First-principles data

compound	space group	system	theory	remark	result
BaMn2Ge4As3	Amm2	-	DFT-r2SCAN	-	shear elastic modulus 26 GPa; E 67 GPa
CaBiFeO4	P2_12_12_1, no. 19	-	r2SCAN+U	-	maximum local magnetic moment 3.88 Bohr magnetons; net magnetization 0.00 T; E(lowest non-FM order) − E(FM) -164 meV per magnetic atom
In2AlAsP2	C2, no. 5	-	r2SCAN+rVV10	-	average volume per atom 24.4 A^3/atom
NdAlBi2	P-1	-	r2SCAN+rVV10	-	average volume per atom 28.1 A^3/atom
Mg2TcO4	Imm2, no. 44	-	DFT-r2SCAN	-	B0 150 GPa
Ni5Pd30B4	I4/m, no. 87	-	DFT-PBEsol	-	E_form -0.12 eV per atom
Sc2CrMoN4	P1	-	DFT-r2SCAN	-	average volume per atom 10.4 A^3/atom
(11-24)-oriented Li2VMo3N6 surface	P6_3/mcm, no. 193	-	DFT-r2SCAN	-	specific surface energy 2.32 J/m2
(11-21)-oriented NbFe2 surface	P6_222, no. 180	-	r2SCAN+rVV10	perhaps lowered by a distortion	specific surface energy 2.30 J/m2
SrCoSc2S6	Pnma, no. 62	-	DFT-r2SCAN	-	maximum local magnetic moment 0.34 Bohr magnetons; net magnetization 0.05 T; absolute value of the spin polarization at EF 48 %; E(lowest non-FM order) − E(FM) 8 meV per magnetic atom
NaNiMn12Fe3W6O36	P1	-	r2SCAN+U	-	B0 142 GPa
YRhTiO5	Pbam, no. 55	-	r2SCAN+rVV10	-	calculated bandgap energy 1.46 eV
WTc2Si	Fm-3m	-	DFT-r2SCAN	-	net spin moment 0.00 μB per atom
CaMnTiN3	C2/c, no. 15	-	DFT-r2SCAN	-	E_form -1.30 eV per atom
Ti4CN3	R-3m, no. 166	-	DFT-r2SCAN	-	shear elastic modulus 205 GPa; E 498 GPa
NbP2Se7	C2/m, no. 12	-	r2SCAN+rVV10	-	E_form -0.36 eV per atom
NiAs-type TiAs	P6_3/mmc, no. 194	non-spin-polarized	r2SCAN+rVV10	-	calculated bandgap energy 0.00 eV
Co7Ge3	C2/m	(10-1) surface	DFT-r2SCAN	-	workfunction 4.40 eV
MgSe	I4_1md, no. 109	-	r2SCAN+rVV10	-	average volume per atom 33.9 A^3/atom
SrScZrAs3	P2_1/m, no. 11	-	SCAN	-	net spin moment 0.00 μB per atom
MgZrTe3	Fddd, no. 70	-	r2SCAN+rVV10	-	calculated density 5.51 g/cc; decomposition energy (negative if stable) 74 meV per atom; energy of cohesion 4.03 eV per atom
SiO	P222_1, no. 17	-	DFT-r2SCAN	-	average volume per atom 15.7 A^3/atom
PbZrO3	R3c	-	diffusion Monte Carlo on cohesion (with LDA's fixed nodes)	-	DMC atomization energy per atom 6.16 eV per atom
NaBeSb	P6_3/mmc, no. 194	-	DFT-r2SCAN	-	net spin moment 0.00 μB per atom
ZnCr2Te4	Fd-3m, no. 227	-	DFT-r2SCAN	-	average volume per atom 26.5 A^3/atom
MnGeTeO6	P321, no. 150	-	r2SCAN+U+rVV10	-	net magnetization 0.00 T; E(lowest non-FM order) − E(FM) -9 meV per magnetic atom
Co5AlSi2	R-3m, no. 166	-	PBEsol+DMFT at 600 K with a fixed double counting	-	magnetic-ion contribution to the states at the poorer edge of the DMFT gap (0 if there is no gap or a wide band sets it) 0.00 %
MgRu5	Cmcm	-	DFT-r2SCAN	-	E_form 0.05 eV per atom
TiWN2	P4_1, no. 76	-	DFT-r2SCAN	-	net spin moment 0.00 μB per atom
YNb3O6	Immm	-	DFT-HSE06	-	calculated bandgap energy 0.67 eV
HfTi3O5	Cm, no. 8	-	r2SCAN+U	-	calculated density 6.20 g/cc; decomposition energy (negative if stable) 99 meV per atom
Zr5N6	Cmcm, no. 63	-	DFT-r2SCAN	-	average volume per atom 12.3 A^3/atom